Computed values

At the MACE-MPA-0 (machine-learned potential) level, Ba2Mg4CoPt in Pm shows a volume of 26.9 Å³ per atom.